Simulation summary

r²SCAN on r²SCAN+rVV10 geometries gives an F atom (bonded to N; one of 2 alike) of intact adsorbed NF3 on clean (001)-oriented monoclinic HfO$_{2}$ surface (at a coverage of 0.95/nm²) (remark: the surface is metastable, as it has a lower form; at best metastable, as a reacted form is lower; less sure, as electrons probably drifted into a level that the hole pulls down) a Bader atomic charge q(F) in the core-hole final state, hole charge counted of 0.22 e and a ΔN$_{Bader}$ of the adsorbate (core-hole state minus ground state, overestimates charge transfer) of 0.34.
r²SCAN predicts that the complex formed by an Al substitutional on Si and a F substitutional on O in zircon-type ZrSiO$_{4}$ (charge 0, atom: F with 1 Al at 1.76 Å and 2 Zr at 2.21 to 2.44 Å, part of the defect) has a net Bader charge on F in the ground state of -0.85 e.
r²SCAN on r²SCAN+rVV10 geometries gives an F atom (in F5W; bonded to W; F-W 1.87 Å) of the adsorbed product of the step O-H* + WF6 → O-WF5* + HF on hydroxylated hexagonal La2O3(0001), with 10.0 OH per nm² (coverage 0.83 per nm²) (remark: one of several forms of this termination; the surface is metastable, as it has a lower form; the product may have lower forms; a little less sure, as it converged slowly) a Bader atomic charge q(F) in the core-hole final state, hole charge counted of 0.05 e and a ΔN$_{Bader}$ of the adsorbate (core-hole state minus ground state, overestimates charge transfer) of 0.35.
r²SCAN predicts that F trapped at a vacancy of Zr in ZrSi$_{2}$ (space group No. 63) (1 Si neighboring F, with off-lattice displacement of host Si) has a q$_{Bader}$(F) of -0.95 e and a F Bader volume of 10.0 Å³.
r²SCAN on r²SCAN+rVV10 geometries predicts that a surface F atom (bonded to Si, and to Hf of the adsorbate; 0.1 Å above the adsorbate-free surface's top heavy atom) beside intact adsorbed HfCp(NMe2)3 on F-covered Si(100)-p(2×1) with all dimers doubly occupied (one F per dimer Si) (at a coverage of 0.85/nm²) (remark: partly dissociated, with a bond stretched by over 18%; at best metastable, as a reacted form is lower) has a net Bader charge of the fluorine atom in the ground state of -0.86 e and a Bader atomic charge q(F) in the core-hole final state, hole charge counted of -0.10 e.